Computed values

Compound  System  Functional  Remark  Result
elementary step WOF₄* + Al* → WOF₃* + AlF* on W(110)  -  optB88-vdW//rev-vdW-DF2  this method puts whole depositions too far uphill  reaction energy with each species adsorbed separately -1.57 eV
amorphous Al2O3 with 7.2 OH per nm²  reaction EtI → I* + C2H5* (EtI = iodoethane), 1.11 nm² cell  ωB97M-V//r2SCAN+rVV10  not checked against measurements; one patch of a glass that a learned potential made; other bonds change too; the slab has a lower form  reaction energy before product desorption, relative to the separated reactants, with the surface annealed -0.39 eV
the reaction CH3CH2OH* + F* → CH3CH2O* + HF* on Mo(110) precovered with 10.7 F per nm²  1.12 nm² cell  r2SCAN+rVV10//rev-vdW-DF2  not checked against measurements; the layer rearranges into a higher form than its reference, and a lower one may exist; an adsorbed state may be short-lived; the layer has a lower arrangement that the search missed  reaction energy with each species adsorbed separately 0.00 eV
reaction Al(CH3CH(CH2)CH3)(Cp)* → Al(CH3CH(CH2)CH3)* + (Cp)* on Al-terminated Al3Ta(110)  -  RPBE//rev-vdW-DF2  this method puts whole depositions too far uphill  reaction energy with each species adsorbed separately -0.15 eV
CH₂CH* → CH₂C* + H* on Co(0001)  -  RPBE//rev-vdW-DF2  not checked against measurements  reaction energy with each species adsorbed separately -0.27 eV
CH₃NC(CH₃)NCH₂* → CH₃NC(CH₃)NCH* + H* on Ru(10-15)  -  RPBE//rev-vdW-DF2  not checked against measurements  reaction energy with each species adsorbed separately 0.41 eV
dehydrated surface of amorphous SiO₂ bearing strained, exposed Si centers and 1.4 free OH groups per square nanometer  reaction [C6H5N]H* + HfCl4 → [C6H5N]HfCl3* + HCl at a full inhibitor layer of aniline (bound by aniline → C6H6N* + H*; 1.4 per nm²), 1.45 nm² cell  r2SCAN+rVV10  not checked against measurements; one patch of a glass that a learned potential made; the slab has a lower form  reaction energy including product desorption, relative to the separated reactants 0.24 eV
Si₂H₆* → SiH₃SiH₂* + H* on Si-precovered Ni/Si-terminated NiSi(111) (2.6 Si/nm²)  1.16 nm² cell  optB88-vdW//rev-vdW-DF2  not checked against measurements  reaction energy with each species adsorbed separately -0.75 eV
CH₃CC(ads) → CH₂CC(ads) + H(ads) on CoAl(110) with mixed Al/Co termination  -  r2SCAN+rVV10//rev-vdW-DF2  not checked against measurements; the slab's lower magnetic state isn't used  reaction energy with each species adsorbed separately 0.10 eV
clean Cu(111)  reaction BuNH2 → C4H10N* + H* (by C-H scission; BuNH2 = butylamine), 0.88 nm² cell  optB88-vdW//r2SCAN+rVV10  not checked against measurements; the product is barely a minimum  ΔE, separated reactants → adsorbed products 0.19 eV
SiFCH₃(ads) → CH₃(ads) + SiF(ads) on Si-terminated t-WSi₂(112)  -  optB88-vdW//rev-vdW-DF2  not checked against measurements; the surface itself rearranges  reaction energy with each species adsorbed separately 0.02 eV
H-terminated Si(001)-(2×1) except at the reaction site  reaction SiCl3* + H* → SiCl2* + HCl(g) (elimination from an adsorbed fragment; the group's Cl leaves with the other site's H) at neighbouring atoms of two dimers in one row (Si-SiCl3 and Si-H), 2.36 nm² cell  rev-vdW-DF2//r2SCAN+rVV10  not checked against measurements; the path's product lies well above the lowest  net reaction energy to the desorbed, separated products 3.33 eV; ΔE_rxn (adsorbed products, before desorption) 3.09 eV; energy required to desorb the gaseous product 0.25 eV